Calculated properties

Calculations on BaScRhO6 (P-31c) (ε_biax = -3% in the (0001) plane, all other strains zero) with HSE06 yield a calculated energy gap of 0.00 eV.
With SevenNet-l3i5 (machine-learned potential), we obtain for Cd3Be2Se3Te2 (R3m) (4 GPa) an atomic volume of 20.9 Å³/atom.